r2SCAN run on CoZn3Te4 (P-42m, No. 111) finished: transverse speed of sound in a polycrystal = 2.068 km/s, elastic Debye temperature = 226.0 K
MACE-MPA-0 (machine-learned potential) run on Cr2NiPt5 (I4/mmm, No. 139) finished: transverse speed of sound in a polycrystal = 2.586 km/s, elastic Debye temperature = 352.1 K
PET-OMAD-S (machine-learned potential) run on BaSrW2O8 (I-4, No. 82) finished: transverse speed of sound in a polycrystal = 2.051 km/s, elastic Debye temperature = 274.1 K
MACE-MPA-0 (machine-learned potential) run on NaLi2Zr3Rh3Sn3 (Imm2, No. 44) finished: transverse speed of sound in a polycrystal = 2.730 km/s, elastic Debye temperature = 351.4 K
PBEsol run on La4Ga4O4Se3S5 (Pm, No. 6) finished: transverse speed of sound in a polycrystal = 2.571 km/s, elastic Debye temperature = 322.3 K
PBEsol run on ordered Rb0.75Na0.25I (Cmmm, No. 65) finished: transverse speed of sound in a polycrystal = 1.256 km/s, elastic Debye temperature = 117.7 K
LDA run on Y2VAsO8 (I-4m2) finished: transverse speed of sound in a polycrystal = 3.470 km/s, elastic Debye temperature = 495.4 K
PBEsol run on Sc2Al3AgSe8 (Imm2) finished: transverse speed of sound in a polycrystal = 2.125 km/s, elastic Debye temperature = 251.3 K
PET-OMat-S (machine-learned potential) run on In6Bi3Pt (Cm, No. 8) (remark: doubtful: it relaxed to a cell whose proportions differ from the given one's by over 8%) finished: transverse speed of sound in a polycrystal = 1.055 km/s, elastic Debye temperature = 113.0 K
MACE-MPA-0 (machine-learned potential) run on Ba2Rh2Si3Ge3 (C2, No. 5) finished: transverse speed of sound in a polycrystal = 2.501 km/s, elastic Debye temperature = 302.0 K
B3LYP run on CuMn2InTe4 (I-42m, No. 121) finished: transverse speed of sound in a polycrystal = 1.823 km/s, elastic Debye temperature = 189.3 K
PBEsol run on GaGeP (P3m1, No. 156) finished: transverse speed of sound in a polycrystal = 3.360 km/s, elastic Debye temperature = 401.3 K
PET-OMat-S (machine-learned potential) run on Mg2NbPd2Au (I4/mmm, No. 139) finished: transverse speed of sound in a polycrystal = 2.326 km/s, elastic Debye temperature = 303.2 K
MACE-MPA-0 (machine-learned potential) run on Zr3TiPb2O4 (Amm2) finished: transverse speed of sound in a polycrystal = 1.978 km/s, elastic Debye temperature = 263.3 K
LDA run on Cd3SeSTe (C2221) finished: transverse speed of sound in a polycrystal = 1.697 km/s, elastic Debye temperature = 186.8 K
PBEsol run on ordered In0.2Ga0.8N (R3m, No. 160) finished: transverse speed of sound in a polycrystal = 3.732 km/s, elastic Debye temperature = 538.5 K
PET-OMAD-S (machine-learned potential) run on Ba2Rh4Ge2AsP (Amm2, No. 38) finished: transverse speed of sound in a polycrystal = 2.332 km/s, elastic Debye temperature = 282.8 K
PBEsol run on Ga3AlBP5 (R3m, No. 160) finished: transverse speed of sound in a polycrystal = 3.923 km/s, elastic Debye temperature = 490.6 K
PBEsol run on NaAgTe (Cmme) finished: transverse speed of sound in a polycrystal = 1.175 km/s, elastic Debye temperature = 125.6 K
PET-OMAD-S (machine-learned potential) run on Sr2La2Ag2Se3S3 (Cm, No. 8) finished: transverse speed of sound in a polycrystal = 1.767 km/s, elastic Debye temperature = 199.5 K
PET-OMat-S (machine-learned potential) run on Rb3ScAl2Sb3H3 (R3) finished: transverse speed of sound in a polycrystal = 1.678 km/s, elastic Debye temperature = 181.2 K
PET-OMAD-S (machine-learned potential) run on CaMg3Te4 (Pm-3m, No. 221) finished: transverse speed of sound in a polycrystal = 2.475 km/s, elastic Debye temperature = 271.2 K
SevenNet-0 (machine-learned potential) run on MgZn3Si4O12 (C2, No. 5) finished: transverse speed of sound in a polycrystal = 3.154 km/s, elastic Debye temperature = 435.1 K
PBEsol run on TlRbBi2S4 (C2, No. 5) finished: transverse speed of sound in a polycrystal = 1.189 km/s, elastic Debye temperature = 127.9 K
r2SCAN run on RbVOBr3Cl (P1, No. 1) finished: transverse speed of sound in a polycrystal = 1.260 km/s, elastic Debye temperature = 136.3 K
MACE-MPA-0 (machine-learned potential) run on Ag4Cu4Bi3Sb (P-43m, No. 215) finished: transverse speed of sound in a polycrystal = 1.351 km/s, elastic Debye temperature = 163.6 K
PBEsol run on MgCu2Ga2S5 (Cm, No. 8) finished: transverse speed of sound in a polycrystal = 2.744 km/s, elastic Debye temperature = 343.0 K
r2SCAN run on CaY4Se7 (Cm) finished: transverse speed of sound in a polycrystal = 2.412 km/s, elastic Debye temperature = 269.6 K
PET-OMat-S (machine-learned potential) run on TaNb3W2Zn2 (I4mm, No. 107) finished: transverse speed of sound in a polycrystal = 2.491 km/s, elastic Debye temperature = 324.1 K
MACE-MPA-0 (machine-learned potential) run on PZT 50/50 (Pb2ZrTiO6) (Pm, No. 6) (remark: doubtful: it relaxed to a cell whose proportions differ from the given one's by over 8%) finished: transverse speed of sound in a polycrystal = 2.090 km/s, elastic Debye temperature = 264.0 K
PET-MAD-S 1.6 (machine-learned potential) run on ordered Zr2Se0.5S0.5 (C2/m, No. 12) finished: transverse speed of sound in a polycrystal = 2.690 km/s, elastic Debye temperature = 323.5 K
PBEsol run on Ca4SeSF4 (C2/m, No. 12) finished: transverse speed of sound in a polycrystal = 3.425 km/s, elastic Debye temperature = 436.9 K